DFT results

r2SCAN run on Ba2PdAu3Ga4 (P-4m2) finished: volume = 22.4 Å³ per atom
r2SCAN+rVV10 run on BaYAgTeSe2 (Cmcm, no. 63) finished: yttrium electric field gradient (Vzz) = 2.77 ×10²¹ V/m², ηQ(Y) = 0.34, tellurium electric field gradient (Vzz) = -10.0 ×10²¹ V/m², ηQ(Te) = 0.57, selenium electric field gradient (Vzz) = 10.4 ×10²¹ V/m², ηQ(Se) = 0.36
r2SCAN run on SrFeRhGe2 (I-4m2, no. 119) finished: rhodium electric field gradient (Vzz) = 1.12 ×10²¹ V/m², ηQ(Rh) = 0.58, germanium electric field gradient (Vzz) = 9.21 ×10²¹ V/m², ηQ(Ge) = 0.61, Ge quadrupolar coupling constant CQ (absolute value) = 43.6 MHz, position of the highest-frequency peak in the germanium NQR spectrum = 7.05 MHz
r2SCAN run on Ni3PtSi2 (P4mm) finished: unscreened plasma frequency = 3.55 eV, RMS Fermi velocity = 5.94 ×10⁵ m/s, figure of merit ρ0λ = 25.2 ×10⁻¹⁶ Ω m², lowest Drude plasma frequency = 3.14 eV, largest principal plasma frequency = 3.74 eV, electrical resistivity times electron mean free path (ρ·λ) for transport along the best axis = 22.6 ×10⁻¹⁶ Ω m²
r2SCAN run on NpFe2Si2 (I4/mmm, no. 139), Np-237 Moessbauer spectrometry finished: Np isomer shift relative to NpAl2 = 7 mm/s
r2SCAN run on CuGaAl (P42/mmc, no. 131) finished: average Bader volume of Cu = 20.7 Å³, average Bader volume of Ga = 17.1 Å³, average Bader volume of Al = 9.2 Å³
r2SCAN run on Y3Mg2Ag3 (Immm, no. 71) finished: Bader partial charge averaged over Y sites = 1.51 e, Bader partial charge averaged over Mg sites = 0.50 e, Bader partial charge averaged over Ag sites = -1.84 e
r2SCAN+rVV10 shifted to the HSE06 gap run on TlLaTeS (R-3m, no. 166) finished: long-wavelength limit of the optical refractive index n∞ = 2.88, high-frequency relative permittivity = 8.29, real part of the complex refractive index at 589 nm = 3.40, birefringence Δn at long wavelengths = 0.053, birefringence value (Δn) at λ = 589 nm = 0.244, direct absorption onset at α = 1 μm⁻¹ = 2.32 eV